Simulation summary

When a neutral Cu monovacancy (V_Cu) in Ir2NiCu2Al3 (No. 35) (supercell size: 32 atoms) is calculated with DFT (PBEsol), the density of electronic states g(E) within roughly 0.4 eV on either side of the Fermi level is 0.519 states/eV per atom.
When a B-on-C substitution (B_C) (next to 3 Ta and 3 V) in HfTaVC2 (No. 160) (1 in every 14 substituted) is calculated with DFT (PBEsol), the density of electronic states g(E) within roughly 0.4 eV on either side of the Fermi level is 0.456 states/eV per atom.
When a neutral N vacancy in Hf4BN3 (Pm-3m) (32-atom cell) is calculated with r2SCAN+SOC, the density of electronic states g(E) within roughly 0.4 eV on either side of the Fermi level is 0.258 states/eV per atom.
We ran r2SCAN meta-GGA on a neutral Si interstitial (Si_i) in Sr3Pd3Si (No. 2) (supercell size: 28 atoms) and found that its density of electronic states g(E) within roughly 0.4 eV on either side of the Fermi level is 0.458 states/eV per atom.
We ran rMS-RPBEl on La2IrRh3Ga4 (No. 21) and found that its density of electronic states g(E) within roughly 0.4 eV on either side of the Fermi level is 0.486 states/eV per atom.
When neutral antisite Pd on the Se sublattice (Pd_Se) in 1T-PdSe2 (supercell size: 27 atoms) is calculated with HSE06 hybrid DFT, the density of electronic states g(E) within roughly 0.4 eV on either side of the Fermi level is 0.299 states/eV per atom.
When a neutral B interstitial (B_i) in La2Pd6B (No. 164) (supercell size: 27 atoms) is calculated with r2SCAN meta-GGA, the density of electronic states g(E) within roughly 0.4 eV on either side of the Fermi level is 0.281 states/eV per atom.
We ran HSE03 on neutral antisite Pt on the Mo sublattice (Pt_Mo) (site 5 of 5) in WMo8Pt3 (No. 10) (supercell size: 24 atoms) and found that its density of electronic states g(E) within roughly 0.4 eV on either side of the Fermi level is 0.649 states/eV per atom.